HSE06+D3 gives NaInTe2 [I4/mcm, no. 140] a formation energy of -0.71 eV/atom.
DFT-r2SCAN gives TaNbN [P4/nmm, no. 129] a formation energy of -0.87 eV/atom.
r2SCAN+rVV10 predicts that Cu2MgSiSe3S [Cm, no. 8] has a formation energy of -0.68 eV/atom.
DFT-HSE06 predicts that CaNbO4 [P2_1/c, no. 14] has a formation energy of -2.68 eV/atom.
r2SCAN+rVV10 gives KDySe2 [R-3m, no. 166] a formation energy of -2.06 eV/atom.
B3LYP gives In8SnSi7O28 [Cm, no. 8] a formation energy of -2.30 eV/atom.
DFT-r2SCAN predicts that FeTiTaO6 [P4_2nm, no. 102] has a formation energy of -2.76 eV/atom.
r2SCANh gives Y27AsN26 [Fm-3m, no. 225] a formation energy of -1.91 eV/atom.
DFT-r2SCAN predicts that Ba2RuO3 [Immm, no. 71] has a formation energy of -2.17 eV/atom.
DFT-r2SCAN predicts that L11 PdAg has a formation energy of -0.08 eV/atom.
DFT-r2SCAN gives Li2CaSnO4 [I-42m, no. 121] a formation energy of -2.28 eV/atom.
r2SCAN+rVV10 predicts that K2Pd3S4 [Fddd, no. 70] has a formation energy of -0.83 eV/atom.
Experimentally, ZrO2 (phase not stated) has a formation enthalpy of -1096.7 kJ/mol. r2SCAN+U+rVV10 predicts that zirconia [P-31m, no. 162] (no spin) has a formation energy of -3.66 eV/atom.
DFT-r2SCAN gives Bi3SbO7 [P-1, no. 2] a formation energy of -1.42 eV/atom.
r2SCAN+rVV10 predicts that AgAu4 [I4/m, no. 87] has a formation energy of -0.04 eV/atom.
HSE06+D3 predicts that Pt4Te3Br4 [P-1, no. 2] has a formation energy of -0.32 eV/atom.
DFT (LDA) gives YTa3N6 [Pnma, no. 62] a formation energy of -1.50 eV/atom.
r2SCANh predicts that GaB15As8P8 [C2] has a formation energy of -0.26 eV/atom.
DFT-r2SCAN gives Mg2Rh [I4/mmm, no. 139] a formation energy of -0.44 eV/atom.
DFT-r2SCAN gives CaCu4As3 [P4/mmm, no. 123] a formation energy of -0.35 eV/atom.
DFT-r2SCAN gives Au2GaTe3 [Cc] a formation energy of -0.18 eV/atom.
HSE06+D3 predicts that Cs2CdTe2 [Ibam, no. 72] has a formation energy of -1.03 eV/atom.
DFT-r2SCAN predicts that cementite-type Pd3P (no spin) has a formation energy of -0.51 eV/atom.
r2SCAN+rVV10 gives KHoSe2 [R-3m] a formation energy of -2.06 eV/atom.